Computed values

compound, symmetry, system, theory, calculated band gap [eV], lab value
Mg2Cd4SSe5, P3m1, -, HSE06, 1.9, -
rhombohedral Ni8TiGeSi6, R3, -, AM05, 0.0, -
monoclinic Ga4AlAs4Sb, Cm, -, HSE06, 1.2, -
orthorhombic Ni2GeNb, Pmmn, -, GGA-PBE, 0.0, -
tetragonal Li3Ag2, P4/mmm, "(110) slab, 8.9 Å thick film", GGA-PBEsol, 0.0, -
monoclinic ZrTiGe2Si2, C2, "(100) slab, 10.9 Å thick film", LDA, 0.0, -
BaAl2TiO6, R-3, -, GGA-PBE, 3.2, -
HfZrO4, I41/a, -, mBJ, 5.5, -
orthorhombic Sr2PdO3, Immm, -, HSE06@PBE, 1.9, -
tetragonal HfO2 (hafnium dioxide), P42/nmc, "(100) slab, 9.0 Å thick film", HSEsol, 4.5, bulk HfO2 (phase not stated): band gap 5.68 eV (approximate value)
villiaumite (sodium fluoride), -, -, GGA-PBEsol, 6.0, band gap 11.5 eV (approximate)
orthorhombic Mo3WSi8, Immm, -, rSCAN, 0.0, -
In2GaAlP4, Pm, -, PBE0@PBE, 2.5, "Al0.25Ga0.25In0.5P (alloy, F-43m): band gap 2.25 eV (disordered alloy, at direct-indirect crossover composition)"
tetragonal Fe2CoNi, P4/mmm, "(110) slab, 8.1 Å thick film", PW91, 0.0, -
rhombohedral Cs2In2Br3F3, R3m, -, PBE+D3(BJ), 2.4, -
monoclinic YLuSi2O7, C2, -, GGA-PBEsol, 4.6, -